β-trisilicon tetranitride (space group P63/m), B(N), on the 2c site with 3 Si neighbours at a mean 1.73 Å; DD-RSH-CAM; transition level above valence band (-1/-2) 5.55 eV; transition level below conduction band (-1/-2) 1.33 eV
alpha-quartz silicon dioxide, N(i), net spin 1 μB at charge -2 and 0 μB at charge -3, in a metastable form at charge -2; HISS (remark: one charge is never the lowest (negative U); an unsure charge correction; this method missed its lab check); transition level above valence band (-2/-3) 6.30 eV; transition level below conduction band (-2/-3) 2.67 eV
monoclinic hafnium dioxide, v(Hf)–v(O) complex, in its lowest form at each charge; DD-r2SCAN (remark: a doubtful electronic state; its two charges lie on unlike sites or axes; not checked against measurements); transition level above valence band (-2/-3) 5.56 eV; pressure coefficient of the transition level's height above the valence band (-2/-3) 23 meV/GPa; pressure coefficient of the transition level's depth below the conduction band (-2/-3) -15 meV/GPa
wurtzite GaN (space group P63mc), interstitial Ti, net spin 0 μB at charge +4 and 1 μB at charge +3; HISS (remark: an unsure charge correction; this method missed its lab check); transition level above valence band (+4/+3) 0.74 eV; transition level below conduction band (+4/+3) 3.32 eV
corundum (aluminium oxide), Ti(i); r2SCAN with HSE06 band edges (remark: a lower state may be missing; the guest may have taken a host atom's site; less sure for a partly filled d or f shell; an unsure finite-size correction; the host's gap may be too narrow); transition level above valence band (+4/+3) 3.16 eV; transition level below conduction band (+4/+3) 4.95 eV; transition level above valence band (+3/+2) 5.04 eV; transition level below conduction band (+3/+2) 3.07 eV
monoclinic gallia, As(Ga), on the 4i site with 6 O neighbours at a mean 2.00 Å; HSE (remark: the host's gap may be too narrow); transition level above valence band (+2/0) 2.92 eV; transition level below conduction band (+2/0) 1.31 eV
3C-carborundum (space group F-43m), Ru(i); r2SCAN with HSE06 band edges (remark: a lower state may be missing; less sure for a partly filled d or f shell); transition level above valence band (+2/+1) 1.99 eV; transition level below conduction band (+2/+1) 0.24 eV
adatom of S on the S face on free-standing monolayer WSSe (Janus 2H); r2SCAN+rVV10 (remark: the carrier is lower when delocalised; such values missed their lab check); transition level above valence band (0/-1) 2.24 eV; transition level below conduction band (0/-1) -0.39 eV; transition level relative to the vacuum level (0/-1) -3.42 eV